First-principles data

wurtzite AlN [P63mc, no. 186], Os_{Al} defect, N↑ − N↓ equivalent to 3 μB at q = -2 and 2 μB at q = -3 / HISS (remark: such values missed their lab check) / optical ionization energy (vertical) for electron detrapping from charge -3: 1.61 eV / vertical emission energy for radiative hole capture at charge state -3: 5.00 eV
monoclinic HfO2 [P21/c, no. 14], Ti_{Hf}–H_{i}, N↑ − N↓ equivalent to 1 μB at q = -2 and 2 μB at q = -3 / r²SCAN (remark: the pair isn't bound at some charges; one charge would lose its carrier to a band; such energies were too low in their lab check) / optical ionization energy (vertical) for electron detrapping from charge -3: 0.76 eV
β-Ga2O3 [C2/m], Sr on Ga's site, on the Ga site with 6 O neighbours at a mean 2.00 Å, net spin 2 μB at charge +1 and 1 μB at charge 0, in a metastable form at charge 0 / HSE06 (remark: the same atoms are lower as another defect; the host also self-traps holes; such energies were too low in their lab check) / optical ionization energy (vertical) for hole detrapping from charge +1: 1.93 eV
CuAu-type In0.5Ga0.5As, Cu_{Ga} defect, N↑ − N↓ equivalent to 1 μB at q = -1 and 0 μB at q = -2 / DD-r2SCAN (remark: such values missed their lab check) / optical ionization energy (vertical) for electron detrapping from charge -2: 0.21 eV / vertical emission energy for radiative hole capture at charge state -2: 0.44 eV / optical ionization energy (vertical) for hole detrapping from charge -1: 0.62 eV
ordered Hf0.5Zr0.5O2 [Pc, no. 7], W_{Hf}–H_{i}, total magnetic moment 1 μB for q = -2 and 0 μB for q = -3, metastable configuration at q = -3 / DD-r2SCAN (remark: such values missed their lab check) / optical ionization energy (vertical) for electron detrapping from charge -3: 1.38 eV
calcium fluoride (CaF2) [Fm-3m, no. 225], V_{F} defect, N↑ − N↓ equivalent to 0 μB at q = +1 and 1 μB at q = 0 / r²SCAN (remark: such energies were too low in their lab check) / optical ionization energy (vertical) for electron detrapping from charge 0: 3.45 eV / vertical emission energy for radiative hole capture at charge state 0: 4.58 eV
wurtzite GaN [P63mc, no. 186], As_{N}–F_{N}, N↑ − N↓ equivalent to 1 μB at q = +1 and 0 μB at q = 0 / r²SCAN (remark: one charge is never the lowest (negative U); such energies were too low in their lab check) / optical ionization energy (vertical) for electron detrapping from charge 0: 1.82 eV / vertical emission energy for radiative hole capture at charge state 0: 0.54 eV
bixbyite In2O3 [Ia-3], Au on In's site, on the In site with 6 O neighbours at a mean 2.19 Å, net spin 1 μB at charge +1 and 0 μB at charge 0, in a metastable form at charge +1 / r²SCAN (remark: one charge is never the lowest (negative U); the host also self-traps holes; such energies were too low in their lab check) / optical ionization energy (vertical) for hole detrapping from charge +1: 1.58 eV
cubic Y2O3 [Ia-3], vacancy of Y, on the Y site with 6 O neighbours at a mean 2.28 Å, net spin 3 μB at charge +2 and 2 μB at charge +1 / HSE06 (remark: the spin is unsure; the host also self-traps holes; such energies were too low in their lab check) / optical ionization energy (vertical) for hole detrapping from charge +2: 1.89 eV
anatase (O2Ti), V_{Ti} defect, total magnetic moment 2 μB for q = 0 and 1 μB for q = -1, metastable configuration at q = 0 / HSE06 (remark: one charge is never the lowest (negative U); the host also self-traps holes; such energies were too low in their lab check) / optical ionization energy (vertical) for hole detrapping from charge 0: 3.28 eV
c-Si, Bi_{Si}–Cl_{i}, N↑ − N↓ equivalent to 0 μB at q = +2 and 1 μB at q = +1 / HISS (remark: one charge is never the lowest (negative U); the pair isn't bound at some charges; such values missed their lab check) / optical ionization energy (vertical) for electron detrapping from charge +1: 0.84 eV / vertical emission energy for radiative hole capture at charge state +1: 0.58 eV
β-N4Si3 [P63/m, no. 176], B_{Si}–O_{N}, N site type: 3 × Si at mean 1.74 Å, spin polarization 1 μB at q = -1 and 0 μB at q = -2, metastable minimum used for q = -1 / r²SCAN (remark: one charge is never the lowest (negative U); the pair isn't bound at some charges; such energies were too low in their lab check) / optical ionization energy (vertical) for electron detrapping from charge -2: 3.15 eV / vertical emission energy for radiative hole capture at charge state -2: 1.84 eV